wurtzite GaN, Ga monovacancy (V_Ga), charge -2, spin 1/2, about Cs symmetry, nucleus: Ga with 4 N at 1.94 to 1.96 Å, 4.74 Å from the atom with the most spin, mean of 2 alike / hybrid DFT (HSE06) / ⁶⁹Ga quadrupole coupling constant: 3.00 MHz / electric field gradient asymmetry parameter: 0.75 / N↑ − N↓ in the atom's Voronoi cell: 0.003 electrons / p-projected spin magnetization within the atom's PAW sphere: 0.002 electrons / d-orbital spin population in the atom's PAW sphere: 0.001 electrons
β-Ga2O3, As-for-O substitution (As_O), charge 0, spin 1/2, on the O site with 3 Ga at a mean 1.91 Å, about Cs symmetry, nucleus: Ga with 6 O at 1.94 to 2.09 Å, 4.46 Å from the atom with the most spin, mean of 2 alike / hybrid DFT (HSE06) (remark: this charge is never the stable one) / ⁶⁹Ga quadrupole coupling constant: 11.3 MHz / electric field gradient asymmetry parameter: 0.14 / N↑ − N↓ in the atom's Voronoi cell: 0.004 electrons / s-orbital spin population in the atom's PAW sphere: 0.001 electrons / p-projected spin magnetization within the atom's PAW sphere: 0.002 electrons / d-orbital spin population in the atom's PAW sphere: 0.001 electrons
InGaZnO4 [P2/m], complex of a W-for-In substitution and an In monovacancy (W_In–V_In), Ga and Zn ordered in rows, charge +1, spin 1/2, on the In site with 6 O at a mean 2.19 Å and the In site with 6 O at a mean 2.19 Å, about C1 symmetry, nucleus: Ga with 5 O at 1.87 to 2.16 Å, 4.78 Å from the atom with the most spin / r2SCAN on HSE06 geometries / ⁶⁹Ga quadrupole coupling constant: 7.44 MHz / N↑ − N↓ in the atom's Voronoi cell: 0.000 electrons